Computed values

A two-dimensional crystal of palladium bromide (PdBr$_2$) was studied in DFT (PBEsol), where its average distance from each atom to its closest neighbor equals 2.601 Å, its separation of the outermost nuclei along the surface normal equals 2.900 Å, its a equals 3.740 Å and its ⟨d$_{NN}$⟩ (Pd site, 6-fold coordination) equals 2.601 Å.